Computed values

MnNiGa [I4mm, tetragonal] | r²SCAN (remark: doubtful) | cell volume per atom 13 Å^3/atom
ordered Mg₀.₅Hg₀.₅Se₀.₇₅Te₀.₂₅ [P3m1, trigonal], +2% (0001) biaxial strain, out-of-plane dimension fixed | HSE06 | calculated smallest direct gap 0.768 eV | E_strain 7.475 meV per atom | mean biaxial stress (tension positive) 1.940 GPa
Li4Cl3Br [Pm-3m], -1.2% biaxial strain in the (001) plane | PET-OMat-S (machine-learned potential) | lowest zone-center optical phonon frequency (negative if imaginary) 59.65 cm⁻¹
Y₂SeSTe [Imm2, orthorhombic] | SevenNet-l3i5 (machine-learned potential) | cell volume per atom 32 Å^3/atom
KMg3ZnPAs2 [Pmm2] | r²SCAN | calculated density 3.133 g cm⁻³ | average nearest-neighbor distance 2.706 Å | lattice parameter along the a axis 4.242 Å | b-axis lattice constant 4.387 Å | c-axis lattice parameter 10.20 Å | mean distance d_avg of the 20 nearest atoms from the K site 3.984 Å
TiMo₂ [Cmcm, orthorhombic] | r²SCAN (remark: without LO-TO splitting) | maximum zone-center phonon frequency (no LO-TO splitting) 284 cm⁻¹
Rb₂Na₂ZrS₃Se [P1, triclinic], constrained to the Cs₂Na₂ZrS₃Se lattice | r²SCAN | lowest zone-center optical phonon frequency (negative if imaginary) 37.59 cm⁻¹ | mean high-frequency relative permittivity 2.861 | long-wavelength index of refraction (isotropic average) 1.692
YSH [P6̄m2, hexagonal] | DD-r2SCANH | calculated smallest direct gap 3.400 eV
CaCu₂Au₃ [P6/mmm, hexagonal] | PBEsol+D3(BJ) (remark: doubtful: it includes the strain energy of another functional's geometry) | formation energy per atom -0.3 eV/atom
Fr2Rb6Te3Se [Fmm2] | r²SCAN (remark: without LO-TO splitting) | maximum zone-center phonon frequency (no LO-TO splitting) 94 cm⁻¹
GaBAs₂ [R3m, rhombohedral], +0.5% (101̄0) biaxial strain | PBEsol | E_strain 0.497 meV per atom | mean biaxial stress (tension positive) 1.071 GPa
Nb₂RuCo [P4/mmm, tetragonal] | PET-OMat-S (machine-learned potential) | G_VRH 39.25 GPa | E_VRH 110.5 GPa | elastic constant C11 237.2 GPa | elastic constant C12 152.6 GPa | elastic constant C13 197.0 GPa | elastic constant C33 256.5 GPa